Q: What does revTPSS give for Sc1 Zn2 Zr1 (Fm3̄m)?
A: The ΔHf is -0.32 eV per atom.

Q: What does DFT (r2SCAN) give for ordered Rb₀.₇₅K₀.₂₅I₂ (Cm)?
A: The ΔHf is -1.31 eV per atom.

Task: estimate the PET-OMat-S (machine-learned potential) result for Au1 Br1 Rb2 (P4/mmm).
Answer: ΔHf -1.05 eV per atom

Task: estimate the r2SCAN-L result for Cu4 Pt1 Ti1 (F4̄3m).
Answer: ΔHf -0.26 eV per atom

Q: What does DFT (PBEsol) give for CaMg3Au4 (P4/mmm)?
A: The ΔHf is -0.61 eV per atom.

Q: What does rVV10 give for N2 O2 Se3 (C2/c)?
A: The ΔHf is 0.20 eV per atom.

Q: What does SCAN give for Sc3Ru3Ge2Si (P-62m) (remark: doubtful: it includes the strain energy of another functional's geometry)?
A: The ΔHf is -1.02 eV per atom.

Task: estimate the BEEF-vdW result for C4 Mo1 Ti2 V1 (R3m).
Answer: ΔHf -0.55 eV per atom

Q: What does DFT (r2SCAN) give for C1 Ti1 V2 (Cmcm)?
A: The ΔHf is -0.47 eV per atom.

Task: estimate the SevenNet-0 (machine-learned potential) result for Ga1 Mg6 Zn1 (I4/mmm).
Answer: ΔHf -0.05 eV per atom

Q: What does RPA@r2SCAN give for Ca3 Cd1 O4 (Pmmm)?
A: The ΔHf is -2.75 eV per atom.

Q: What does DFT (PBEsol) give for Ag1 O6 P3 (P2/m)?
A: The ΔHf is -1.03 eV per atom.

Q: What does DFT (r2SCAN) give for B1 La1 Pt3 (P4mm)?
A: The ΔHf is -0.98 eV per atom.

Q: What does SevenNet-0 (machine-learned potential) give for Cu1 Pd1 Ti1 Y1 (F4̄3m)?
A: The ΔHf is -0.33 eV per atom.

Q: What does DFT (r2SCAN) give for Au2AgCu (P4/mmm)?
A: The ΔHf is -0.07 eV per atom.

Q: What does r2SCAN+SOC give for Ca1 La2 Rh1 Sr1 (P4/mmm)?
A: The ΔHf is -0.32 eV per atom.

Task: estimate the hybrid DFT (HSE06) result for Ga2B2N3As (Cm).
Answer: ΔHf -0.23 eV per atom

Task: estimate the PET-OMat-S (machine-learned potential) result for Cs1 Na2 S1 Sb1 Se3 (Cm).
Answer: ΔHf -0.81 eV per atom

Task: estimate the DFT (PBEsol) result for Al3 Rh1 (P6₃/mmc).
Answer: ΔHf -0.64 eV per atom

Task: estimate the hybrid DFT (HSE06) result for tin sesquiselenide (Sn₂Se₃) (P3̄m1) (remark: doubtful: it includes the strain energy of another functional's geometry).
Answer: ΔHf -0.32 eV per atom

Q: What does PET-MAD-S 1.6 (machine-learned potential) give for Bi3 Ga4 In1 P2 (R3m)?
A: The ΔHf is -0.12 eV per atom.

Task: estimate the SCAN result for Al1 As1 P1 Sb1 (P4̄m2) (remark: doubtful: it includes the strain energy of another functional's geometry).
Answer: ΔHf 0.02 eV per atom

Q: What does PET-MAD-S 1.6 (machine-learned potential) give for Ag1 Na1 Rb2 Se4 Ti1 (C222)?
A: The ΔHf is -1.25 eV per atom.

Measurements on TiTe2 (P-3m1) find a formation enthalpy of -50.9 kcal/mol, or -0.736 eV/atom.
Q: What does DFT-LDA give for titanium ditelluride (TiTe₂) (P6₃mc)?
A: The ΔHf is -0.72 eV per atom.